Simulation summary

reaction IrO(EtCp)* → IrO* + (EtCp)* on Ir(211) by optB88-vdW//rev-vdW-DF2 (remark: the same calculation in rev-vdW-DF2 missed its lab check; no saddle, as the path falls straight to the products) => Ea along the proposed path (from the adsorbed reactant) 0.16 eV
HI* → H* + I* on Al-terminated Al3Ta(110) by RPBE//rev-vdW-DF2 (remark: no saddle, as the path falls straight to the products) => Ea along the proposed path (from the adsorbed reactant) 0.00 eV, maximum energy along the proposed reaction path, relative to the gas-phase reactant 0.01 eV
reaction Rh(CH3NC(CH2)NCH3)* → Rh* + CH3NC(CH2)NCH3* on Si-terminated MnP-type RhSi(011) (axes b < a < c) by optB88-vdW//rev-vdW-DF2 (remark: the same calculation in rev-vdW-DF2 missed its lab check; no saddle was found on the path) => Ea along the proposed path (from the adsorbed reactant) 1.08 eV
the reaction Ni(CH3C(O)CC(CH3)O)(acac)* → Ni(acac)* + CH3C(O)CC(CH3)O* on Al/Ni-terminated NiAl(110), acac: acetylacetonate by RPBE//rev-vdW-DF2 (remark: no saddle was found on the path) => Ea along the proposed path (from the adsorbed reactant) 0.12 eV
Si2H6* → SiH3SiH2* + H* on Si-terminated C54-TiSi2(111) with preadsorbed N(CH3)2 at 3.7 nm⁻², 1.36 nm² cell by RPBE//rev-vdW-DF2 (remark: an adsorbed state may be short-lived; it may split as it lands; the layer rearranges into a higher form than its reference, and a lower one may exist; the barrier may be far too high, as the top wasn't joined to the reactant; no saddle, as the path falls straight to the products; the reactant is unbound in this method, so this means little) => Ea along the proposed path (from the adsorbed reactant) 1.81 eV
bond scission of adsorbed WO2Br2 that gives WOBr2* and O* on tungsten (110) by RPBE//rev-vdW-DF2 (remark: a bond is so stretched that an adsorbate may be little more than its pieces; the barrier may be far too high, as the path may not begin at the reactant's lowest pose; no saddle, as the path falls straight to the products; further bonds break past the saddle) => Ea along the proposed path (from the adsorbed reactant) 0.64 eV
the reaction Al(C2H5)2Cl* → Al(C2H5)2* + Cl* on Al/Sc-terminated Al3Sc(111) by RPBE//rev-vdW-DF2 (remark: no saddle was found on the path) => Ea along the proposed path (from the adsorbed reactant) 0.16 eV, maximum energy along the proposed reaction path, relative to the gas-phase reactant -0.35 eV
SiH3SiH2(ads) → SiH3(ads) + SiH2(ads) on Si-terminated t-WSi2(112) by optB88-vdW//rev-vdW-DF2 (remark: the same calculation in rev-vdW-DF2 missed its lab check; no saddle, as the path falls straight to the products) => Ea along the proposed path (from the adsorbed reactant) 0.54 eV
IrH(PF3)4 dissociation into IrH(PF3)3 and PF3 on the Si-terminated (011) surface of IrSi (lattice axes b < a < c) by RPBE//rev-vdW-DF2 (remark: no saddle, as the path falls straight to the products; the reactant is unbound in this method, so this means little) => Ea along the proposed path (from the adsorbed reactant) 0.69 eV
bond scission of adsorbed Al(CH3)3Cl that gives Al(CH3)3* and Cl* on molybdenum (111) by optB88-vdW//rev-vdW-DF2 (remark: the same calculation in rev-vdW-DF2 missed its lab check; no saddle, as the path falls straight to the products) => Ea along the proposed path (from the adsorbed reactant) 0.15 eV
reaction Ru(chd)(CO)3* → Ru(chd)(CO)2* + CO* on Ru(0001) precovered with 10.1 H per nm², 1.59 nm² cell, chd: 1,3-cyclohexadiene by RPBE//rev-vdW-DF2 (remark: the search may have missed a lower arrangement of the layer; no saddle was found on the path; the top lies below the separated reactants or products) => Ea along the proposed path (from the adsorbed reactant) -0.04 eV, maximum energy along the proposed reaction path, relative to the gas-phase reactant -0.52 eV, E_max(covered) − E_max(clean) along the proposed path, each referenced to the gas 0.53 eV
bond scission of adsorbed CHOH that gives COH* and H* on cobalt (0001) by optB88-vdW//rev-vdW-DF2 (remark: the same calculation in rev-vdW-DF2 missed its lab check; no saddle was found on the path) => Ea along the proposed path (from the adsorbed reactant) 0.16 eV